EAM (force field) run on Fe3Co3Ni (I4mm), -1.2% biaxial strain in the (110) plane finished: volume = 11.3 Å³/atom
PBEsol+DMFT run on Ni₅GaSe₂ (I4/mmm, tetragonal) finished: largest lasting moment of a d shell in the paramagnet = 0.089 μB, largest instantaneous moment of a d shell = 1.026 μB, mass enhancement of the quasiparticles = 1.410
LDA (VWN) run on ordered ScAs₀.₅Sb₀.₅ (R3̄m, rhombohedral) (remark: doubtful: it includes the strain energy of another functional's geometry) finished: energy relative to the P63/mmc structure = 4.31 meV/atom
HSE06+D3 run on bcc Ar (remark: doubtful: two programs disagree under rVV10) finished: volume = 43.2 Å³/atom
SevenNet-l3i5+D3(BJ) (machine-learned potential) run on C₄F₆ (R3̄m, rhombohedral), +2% biaxial strain in the (0001) plane finished: energy relative to the unstrained cell = 0.805 meV/atom, mean in-plane stress, positive in tension = 0.467 GPa
HSEsol run on V2NbGa2 (P4/mbm) finished: calculated band gap = 0.00 eV
GGA-PBEsol run on TaAu₅ (P4/mmm, tetragonal) finished: volume = 17.0 Å³/atom
r2SCAN meta-GGA run on Ca2ZrPdO6 (Fm-3m) (remark: doubtful) finished: electron effective mass = 0.39 m_e
r2SCAN meta-GGA run on In₆P₄AsSb (P3m1, trigonal), -2% biaxial strain in the (0001) plane finished: volume = 26.9 Å³/atom
GGA-PBEsol run on LaMoO₄ (I4₁/a, tetragonal) finished: magnetic moment = 0.17 μB/atom
HSE06 hybrid DFT run on SrAsP₂ (P1̄, triclinic) finished: bulk modulus = 47 GPa
HSE06 hybrid DFT run on GaN (R3m, rhombohedral), on the lattice of AlN finished: calculated band gap = 3.78 eV [measured: unstrained GaN (P63mc): band gap = 3.39 eV (bulk)]